Be₄BaLi₂O₆ in No. 130, at T = 300 K
functional: DFT (r2SCAN)
κ_L along a: 5.0 W m⁻¹ K⁻¹
lattice thermal conductivity κ_l in the b direction: 5.0 W m⁻¹ K⁻¹
κ_L,c: 4.2 W m⁻¹ K⁻¹

ordered Ba₀.₂Ca₀.₈Se in No. 12, at T = 300 K
functional: r2SCAN+rVV10
lattice thermal conductivity κ_L: 4.3 W m⁻¹ K⁻¹
lattice thermal conductivity κ_pure of isotopically pure material: 4.4 W m⁻¹ K⁻¹
lattice thermal conductivity at a crystallite size of 100 nm: 2.9 W m⁻¹ K⁻¹
phonon thermal diffusivity: 3.0 mm²/s
C_V per unit volume: 1.43 MJ/(m³ K)
mode-heat-capacity-weighted average anharmonic linewidth as a percentage of frequency: 1.2

CaSrSb in No. 139, at T = 300 K
functional: r2SCAN+rVV10
lattice thermal conductivity κ_L: 4.3 W m⁻¹ K⁻¹
lattice thermal conductivity κ_pure of isotopically pure material: 4.4 W m⁻¹ K⁻¹
lattice thermal conductivity at a crystallite size of 100 nm: 3.2 W m⁻¹ K⁻¹
phonon thermal diffusivity: 3.7 mm²/s
C_V per unit volume: 1.18 MJ/(m³ K)
mode-heat-capacity-weighted average anharmonic linewidth as a percentage of frequency: 1.3

BaIn2F8 in C2/m, at 300 K
functional: DFT (r2SCAN)
lattice thermal conductivity κ_L: 3.0 W m⁻¹ K⁻¹
lattice thermal conductivity κ_pure of isotopically pure material: 3.0 W m⁻¹ K⁻¹
lattice thermal conductivity at a crystallite size of 100 nm: 2.5 W m⁻¹ K⁻¹
phonon thermal diffusivity: 1.1 mm²/s
C_V per unit volume: 2.79 MJ/(m³ K)
mode-heat-capacity-weighted average anharmonic linewidth as a percentage of frequency: 4.5

CuBi₅S₈ in No. 5, at T = 300 K
functional: DFT (r2SCAN)
κ_L along a: 1.1 W m⁻¹ K⁻¹
lattice thermal conductivity κ_l in the b direction: 1.8 W m⁻¹ K⁻¹
κ_L,c: 0.83 W m⁻¹ K⁻¹

WYN₃ in No. 63, at T = 600 K
functional: DFT (r2SCAN)
lattice thermal conductivity κ_L: 7.4 W m⁻¹ K⁻¹
lattice thermal conductivity κ_pure of isotopically pure material: 7.4 W m⁻¹ K⁻¹
lattice thermal conductivity at a crystallite size of 100 nm: 5.3 W m⁻¹ K⁻¹
phonon thermal diffusivity: 2.7 mm²/s
C_V per unit volume: 2.76 MJ/(m³ K)
mode-heat-capacity-weighted average anharmonic linewidth as a percentage of frequency: 2.8

MgEr₂Se₄ spinel, at T = 300 K
functional: r2SCAN+rVV10
lattice thermal conductivity κ_L: 5.3 W m⁻¹ K⁻¹
lattice thermal conductivity κ_pure of isotopically pure material: 5.3 W m⁻¹ K⁻¹
lattice thermal conductivity at a crystallite size of 100 nm: 2.5 W m⁻¹ K⁻¹
phonon thermal diffusivity: 3.6 mm²/s
C_V per unit volume: 1.46 MJ/(m³ K)
mode-heat-capacity-weighted average anharmonic linewidth as a percentage of frequency: 1.2

Sr3WO6 in R-3, at 300 K
functional: DFT (r2SCAN)
lattice thermal conductivity κ_L: 5.3 W m⁻¹ K⁻¹
lattice thermal conductivity κ_pure of isotopically pure material: 5.3 W m⁻¹ K⁻¹
lattice thermal conductivity at a crystallite size of 100 nm: 3.1 W m⁻¹ K⁻¹
phonon thermal diffusivity: 2.5 mm²/s
C_V per unit volume: 2.10 MJ/(m³ K)
mode-heat-capacity-weighted average anharmonic linewidth as a percentage of frequency: 2.3

magnesium orthotellurate in No. 148, at T = 300 K
functional: DFT (r2SCAN)
lattice thermal conductivity κ_L: 8.4 W m⁻¹ K⁻¹
lattice thermal conductivity κ_pure of isotopically pure material: 8.5 W m⁻¹ K⁻¹
lattice thermal conductivity at a crystallite size of 100 nm: 5.6 W m⁻¹ K⁻¹
phonon thermal diffusivity: 3.1 mm²/s
C_V per unit volume: 2.73 MJ/(m³ K)
mode-heat-capacity-weighted average anharmonic linewidth as a percentage of frequency: 1.6

CuMgSe₂O₈ in No. 14, at T = 600 K
functional: DFT (r2SCAN)
κ_L along a: 2.2 W m⁻¹ K⁻¹
lattice thermal conductivity κ_l in the b direction: 2.4 W m⁻¹ K⁻¹
κ_L,c: 2.5 W m⁻¹ K⁻¹

SnCaSr in No. 62, at T = 300 K
functional: DFT (r2SCAN)
lattice thermal conductivity κ_L: 2.0 W m⁻¹ K⁻¹
lattice thermal conductivity κ_pure of isotopically pure material: 2.0 W m⁻¹ K⁻¹
lattice thermal conductivity at a crystallite size of 100 nm: 1.5 W m⁻¹ K⁻¹
phonon thermal diffusivity: 1.8 mm²/s
C_V per unit volume: 1.15 MJ/(m³ K)
mode-heat-capacity-weighted average anharmonic linewidth as a percentage of frequency: 1.3

Zr₃Li₁₄K₂O₁₄ in No. 71, at T = 300 K
functional: DFT (r2SCAN)
lattice thermal conductivity κ_L: 2.7 W m⁻¹ K⁻¹
lattice thermal conductivity κ_pure of isotopically pure material: 2.7 W m⁻¹ K⁻¹
lattice thermal conductivity at a crystallite size of 100 nm: 2.1 W m⁻¹ K⁻¹
phonon thermal diffusivity: 0.93 mm²/s
C_V per unit volume: 2.87 MJ/(m³ K)
mode-heat-capacity-weighted average anharmonic linewidth as a percentage of frequency: 4.1

VP2O7 in C2/c, at 600 K
functional: r2SCAN+U
κ_L along a: 3.7 W m⁻¹ K⁻¹
lattice thermal conductivity κ_l in the b direction: 3.6 W m⁻¹ K⁻¹
κ_L,c: 3.9 W m⁻¹ K⁻¹

Ti₂FeMnO₆ in No. 1, at T = 600 K
functional: r2SCAN+U
κ_L along a: 4.0 W m⁻¹ K⁻¹
lattice thermal conductivity κ_l in the b direction: 4.0 W m⁻¹ K⁻¹
κ_L,c: 3.7 W m⁻¹ K⁻¹

RuAlSr₂O₆ in No. 225, at T = 300 K
functional: DFT (r2SCAN)
lattice thermal conductivity κ_L: 8.5 W m⁻¹ K⁻¹
lattice thermal conductivity κ_pure of isotopically pure material: 8.6 W m⁻¹ K⁻¹
lattice thermal conductivity at a crystallite size of 100 nm: 7.2 W m⁻¹ K⁻¹
phonon thermal diffusivity: 3.0 mm²/s
C_V per unit volume: 2.84 MJ/(m³ K)
mode-heat-capacity-weighted average anharmonic linewidth as a percentage of frequency: 2.0

Ca2Al2Se5 in P-3m1, at 300 K
functional: r2SCAN+rVV10
lattice thermal conductivity κ_L: 7.9 W m⁻¹ K⁻¹
lattice thermal conductivity κ_pure of isotopically pure material: 8.3 W m⁻¹ K⁻¹
lattice thermal conductivity at a crystallite size of 100 nm: 5.0 W m⁻¹ K⁻¹
phonon thermal diffusivity: 5.3 mm²/s
C_V per unit volume: 1.49 MJ/(m³ K)
mode-heat-capacity-weighted average anharmonic linewidth as a percentage of frequency: 1.0

wurtzite-derived Mg₂SbN₃, at T = 300 K
functional: DFT (r2SCAN)
κ_L along a: 38 W m⁻¹ K⁻¹
lattice thermal conductivity κ_l in the b direction: 39 W m⁻¹ K⁻¹
κ_L,c: 48 W m⁻¹ K⁻¹

Ba₂NiB₂O₆ in No. 12, at T = 300 K
functional: r2SCAN+U
κ_L along a: 3.3 W m⁻¹ K⁻¹
lattice thermal conductivity κ_l in the b direction: 3.2 W m⁻¹ K⁻¹
κ_L,c: 2.2 W m⁻¹ K⁻¹

Ba5Ru2O10 in C2221, at 300 K
functional: DFT (r2SCAN)
lattice thermal conductivity κ_L: 1.1 W m⁻¹ K⁻¹
lattice thermal conductivity κ_pure of isotopically pure material: 1.1 W m⁻¹ K⁻¹
lattice thermal conductivity at a crystallite size of 100 nm: 0.97 W m⁻¹ K⁻¹
phonon thermal diffusivity: 0.51 mm²/s
C_V per unit volume: 2.13 MJ/(m³ K)
mode-heat-capacity-weighted average anharmonic linewidth as a percentage of frequency: 4.9

K2MnS2 in Ibam, at 300 K
functional: r2SCAN+rVV10
κ_L along a: 1.8 W m⁻¹ K⁻¹
lattice thermal conductivity κ_l in the b direction: 1.2 W m⁻¹ K⁻¹
κ_L,c: 2.9 W m⁻¹ K⁻¹

InSc₃S₆ in No. 146, at T = 600 K
functional: DFT (r2SCAN)
κ_L along a: 1.5 W m⁻¹ K⁻¹
lattice thermal conductivity κ_l in the b direction: 1.5 W m⁻¹ K⁻¹
κ_L,c: 1.7 W m⁻¹ K⁻¹

HoTeO₃Cl in No. 62, at T = 600 K
functional: DFT (r2SCAN)
lattice thermal conductivity κ_L: 0.98 W m⁻¹ K⁻¹
lattice thermal conductivity κ_pure of isotopically pure material: 0.98 W m⁻¹ K⁻¹
lattice thermal conductivity at a crystallite size of 100 nm: 0.91 W m⁻¹ K⁻¹
phonon thermal diffusivity: 0.48 mm²/s
C_V per unit volume: 2.02 MJ/(m³ K)
mode-heat-capacity-weighted average anharmonic linewidth as a percentage of frequency: 7.7

SnZrCrO₆ in No. 102, at T = 600 K
functional: r2SCAN+U
lattice thermal conductivity κ_L: 4.5 W m⁻¹ K⁻¹
lattice thermal conductivity κ_pure of isotopically pure material: 4.5 W m⁻¹ K⁻¹
lattice thermal conductivity at a crystallite size of 100 nm: 3.8 W m⁻¹ K⁻¹
phonon thermal diffusivity: 1.3 mm²/s
C_V per unit volume: 3.34 MJ/(m³ K)
mode-heat-capacity-weighted average anharmonic linewidth as a percentage of frequency: 4.8

SmNaGeO₄ in No. 62, at T = 300 K
functional: DFT (r2SCAN)
κ_L along a: 2.9 W m⁻¹ K⁻¹
lattice thermal conductivity κ_l in the b direction: 4.3 W m⁻¹ K⁻¹
κ_L,c: 3.3 W m⁻¹ K⁻¹